Simulation summary

| crystal | space group | functional | result |
|---|---|---|---|
| ScLuLi$_{4}$K$_{2}$Sb$_{4}$ | C2/m | GGA-PBEsol | density 4.395 g/cm³; mean distance to the nearest neighbour 2.889 Å; lattice constant a 18.47 Å; lattice constant b 4.616 Å; lattice constant c 7.992 Å; β of the conventional cell 115.6 ° |
| zirconium tantalum germanide (ZrTa$_{2}$Ge$_{6}$) | C222 | r²SCAN | density 9.875 g/cm³; mean distance to the nearest neighbour 2.681 Å; lattice constant a 5.034 Å; lattice constant b 8.664 Å; lattice constant c 6.854 Å; mean distance from Zr to its 10 nearest neighbours 2.835 Å |
| AgCu$_{3}$Si$_{2}$Se$_{6}$ | P1 | r²SCAN | density 5.290 g/cm³; mean distance to the nearest neighbour 2.342 Å; lattice constant a 6.796 Å; lattice constant b 6.803 Å; lattice constant c 6.888 Å; mean distance from Cu to its 4 nearest neighbours 2.410 Å |
| Ta$_{4}$NbW$_{3}$Ir$_{2}$ intermetallic | Amm2 | r²SCAN | density 17.57 g/cm³; mean distance to the nearest neighbour 2.751 Å; lattice constant a 4.579 Å; lattice constant b 4.581 Å; lattice constant c 15.79 Å; mean distance from W to its 14 nearest neighbours 2.968 Å |